First-principles data

crystal  symmetry  theory  net magnetic moment μ [μ_B/atom]
Cr1 O4 Ta1  I41md  r2SCAN+rVV10  0.00